Au8Ga3Sn2 (C2/m), (100) facet, film 20.0 angstroms in thickness by DFT-r2SCAN -> surface energy γ 0.73 J/m2
Au6Cu5 (Immm), (001) facet, film 11.8 angstroms in thickness by DFT-PBEsol -> surface energy γ 1.37 J/m2
Ba2Pt6GaAs (R-3m), (11-20) facet, film 6.7 angstroms in thickness by DFT-HSE06 (remark: doubtful: it includes the strain energy of another functional's geometry) -> surface energy γ 0.93 J/m2
TlCdBr3 (Pnma), (001) facet, film 15.2 angstroms in thickness by HISS (remark: doubtful: it includes the strain energy of another functional's geometry) -> surface energy γ 0.08 J/m2
Mg4AgIn5 (P4/mmm), (110) facet, film 4.5 angstroms in thickness by DFT-PBEsol -> surface energy γ 0.69 J/m2
CaRu2GeAs (I4mm), (100) surface, 6.3 Å film by DFT-r2SCAN -> surface energy γ 1.74 J/m2
BiSO3F (P21/m), (100) surface, 9.1 Å film by SevenNet-0 (machine-learned potential) -> surface energy γ 0.21 J/m2
Mn5ZnGa2 (I4/mmm), (100) facet, film 5.6 angstroms in thickness by HSE12 (remark: doubtful: it includes the strain energy of another functional's geometry) -> surface energy γ 1.02 J/m2
MgCoGa2 (P21/c), (010) facet, film 10.7 angstroms in thickness by DFT (LDA) (remark: doubtful: it includes the strain energy of another functional's geometry) -> surface energy γ 1.74 J/m2
Sc4PtAu2Zn (R-3m), (11-20) facet, film 4.7 angstroms in thickness by DFT-r2SCAN -> surface energy γ 1.27 J/m2
Ga4BAs4Sb (R3m), (11-20) facet, film 5.9 angstroms in thickness by DFT-r2SCAN -> surface energy γ 0.51 J/m2
scandium dioxide (C2/m), (010) facet, film 10.1 angstroms in thickness by r2SCAN+D3(BJ) -> surface energy γ 1.79 J/m2
RhNi3Si2 (Pmc21), (010) facet, film 13.8 angstroms in thickness by WC (remark: doubtful: it includes the strain energy of another functional's geometry) -> surface energy γ 2.57 J/m2
Y6In5Ga (Cmmm), (100) facet, film 7.8 angstroms in thickness by r2SCAN+D3(BJ)-ATM+SOC (remark: doubtful: it includes the strain energy of another functional's geometry) -> surface energy γ 1.11 J/m2
LaRhGe (P63/mmc), (11-20) facet, film 6.4 angstroms in thickness by DFT-HSE06 (remark: doubtful: it includes the strain energy of another functional's geometry) -> surface energy γ 1.31 J/m2
Co2PdNi2 (I4/mmm), (110) facet, film 5.4 angstroms in thickness by DFT-r2SCAN -> surface energy γ 2.13 J/m2
LaRuIn (P-62m), (10-10) facet, film 6.4 angstroms in thickness by vdW-DF-cx (remark: doubtful: it includes the strain energy of another functional's geometry) -> surface energy γ 1.42 J/m2
HfTaAg (P4/nmm), (100) facet, film 13.5 angstroms in thickness by DFT-HSE06 (remark: doubtful: it includes the strain energy of another functional's geometry) -> surface energy γ 2.08 J/m2
Ga2MnWO8 (Cmmm), (010) facet, film 10.0 angstroms in thickness by DFT-PBEsol -> surface energy γ 0.29 J/m2
GeSiC (I-4m2), (100) facet, film 6.6 angstroms in thickness by DFT-PBEsol -> surface energy γ 1.36 J/m2
Ca2Au6Sb (P-3m1), (10-10) surface, 5.5 Å film by HISS (remark: doubtful: it includes the strain energy of another functional's geometry) -> surface energy γ 0.78 J/m2
wurtsalt ZnZrN2, (11-20) facet, film 4.9 angstroms in thickness by DFT-HSE06 -> surface energy γ 1.64 J/m2
CaIr2GaSi (P4/nmm), (100) facet, film 8.2 angstroms in thickness by DFT-PBEsol -> surface energy γ 1.67 J/m2
orthorhombic-I hafnium oxide (Pbca), (010) facet, film 5.0 angstroms in thickness by DFT-r2SCAN -> surface energy γ 1.89 J/m2
La2InGa (Fm-3m), (110) surface, 10.8 Å film by DFT-r2SCAN -> surface energy γ 0.85 J/m2
BeHfSi (P63/mmc), (11-20) facet, film 7.4 angstroms in thickness by PET-MAD-S 1.6 (machine-learned potential) -> surface energy γ 2.33 J/m2
In4GaTe5 (Immm), (010) facet, film 12.3 angstroms in thickness by r2SCAN+SOC (remark: doubtful: it includes the strain energy of another functional's geometry) -> surface energy γ 0.17 J/m2
Ba2Ir2BGe2 (C2/m), (010) facet, film 10.7 angstroms in thickness by HSE12s (remark: doubtful: it includes the strain energy of another functional's geometry) -> surface energy γ 1.13 J/m2
YbZnPb (P63mc), (10-10) facet, film 8.1 angstroms in thickness by MACE-MPA-0 (machine-learned potential) -> surface energy γ 0.84 J/m2
YScSi (I4/mmm), (100) facet, film 8.3 angstroms in thickness by r2SCAN+D3(BJ) -> surface energy γ 1.59 J/m2
RuCo4Ni2 (I4mm), (100) facet, film 3.8 angstroms in thickness by PBEsol+SOC -> surface energy γ 2.83 J/m2
Mo2GaB (P63/mmc), (11-20) facet, film 4.6 angstroms in thickness by PET-MAD-S 1.6 (machine-learned potential) -> surface energy γ 2.80 J/m2